Calculated properties

We ran GGA-PBEsol on SnPt8Ge [C2/m, No. 12] and found that its bulk modulus B_0 is 209 GPa.
We ran GGA-PBEsol on Zn3SnSe2Te2 [Amm2, No. 38] and found that its bulk modulus B_0 is 46 GPa.
We ran GGA-PBEsol on RhAgRbKF6 [F-43m, No. 216] and found that its bulk modulus B_0 is 56 GPa.
We ran SevenNet-l3i5 (machine-learned potential) on Hg5SSe4 [I4/mmm] and found that its bulk modulus B_0 is 55 GPa.
We ran MACE-MPA-0 (machine-learned potential) on NiFeMn2 [Pmm2, No. 25] and found that its bulk modulus B_0 is 154 GPa.
We ran rVV10 on PdAuTiMg [F-43m, No. 216] and found that its bulk modulus B_0 is 120 GPa.
When HgTe [F-43m] (at 1 GPa) is calculated with GGA-PBEsol, the bulk modulus B_0 is 47 GPa. Experiment gives HgTe (zincblende, F-43m) at ambient pressure a bulk modulus of 42.3 GPa.
We ran GGA-PBEsol on NiIrSrP2 [I-4m2, No. 119] and found that its bulk modulus B_0 is 88 GPa.
When Zn2Ge2P3Sb [C2] is calculated with GGA-PBEsol, the bulk modulus B_0 is 73 GPa.
When RbHg4P2Bi [R-3m, No. 166] is calculated with PET-MAD-S 1.6 (machine-learned potential), the bulk modulus B_0 is 38 GPa.
When Pt3PdTi2Zr2Si4 [Fmm2, No. 42] is calculated with GGA-PBEsol, the bulk modulus B_0 is 168 GPa.
When Pt2TaMg [P4/mmm, No. 123] is calculated with PET-OMat-S (machine-learned potential), the bulk modulus B_0 is 153 GPa.
When AlRh3Ca2 [R-3m, No. 166] is calculated with PET-OMat-S (machine-learned potential), the bulk modulus B_0 is 104 GPa.
When In3P2As [Pmn21, No. 31] is calculated with GGA-PBEsol, the bulk modulus B_0 is 63 GPa.
We ran r²SCAN on PdV5 [P4/mmm, No. 123] and found that its bulk modulus B_0 is 198 GPa.
We ran r2SCAN+D3(BJ) on TaNaOCl4 [C2, No. 5] and found that its bulk modulus B_0 is 24 GPa.
We ran GGA-PBEsol on CuCo2W [I4/mmm, No. 139] and found that its bulk modulus B_0 is 279 GPa.
We ran PET-OMAD-S (machine-learned potential) on Pb2MgS3 [Immm, No. 71] and found that its bulk modulus B_0 is 58 GPa.
When In5AgCa [P4/mmm, No. 123] is calculated with PET-OMat-S (machine-learned potential), the bulk modulus B_0 is 37 GPa.
When Fr2Na3Cl5 [C2/m] is calculated with r²SCAN, the bulk modulus B_0 is 19 GPa.
We ran HSE06 on InAu2Ba [R-3m, No. 166] and found that its bulk modulus B_0 is 49 GPa.
We ran MACE-MPA-0 (machine-learned potential) on Ni6Ge2Si [P-6, No. 174] and found that its bulk modulus B_0 is 182 GPa.
We ran PET-OMAD-S (machine-learned potential) on AlKSi [P63/mmc, No. 194] and found that its bulk modulus B_0 is 35 GPa.
We ran PET-OMat-S (machine-learned potential) on Sn5S2Te3 [Cm, No. 8] and found that its bulk modulus B_0 is 31 GPa.
We ran HSE06 on FeW3 [Fm-3m, No. 225] (remark: not the ground state) and found that its bulk modulus B_0 is 262 GPa.
We ran GGA-PBEsol on Sn2Ag3Au3 [P-6m2, No. 187] and found that its bulk modulus B_0 is 112 GPa.
We ran HSE06 on Zn2AgRu [Fm-3m, No. 225] and found that its bulk modulus B_0 is 149 GPa.
We ran PET-OMat-S (machine-learned potential) on AuNi4Hf [F-43m, No. 216] and found that its bulk modulus B_0 is 191 GPa.
When Na2K4PSb [P-6m2, No. 187] is calculated with HISS, the bulk modulus B_0 is 17 GPa.
When GaRh2B2 [I4/mmm, No. 139] is calculated with HSE06, the bulk modulus B_0 is 232 GPa.
We ran MACE-MPA-0 (machine-learned potential) on WMoVS4 [Cm, No. 8] (remark: not the ground state) and found that its bulk modulus B_0 is 100 GPa.
When Fr2RbK3H6 [Cm] is calculated with GGA-PBEsol, the bulk modulus B_0 is 12 GPa.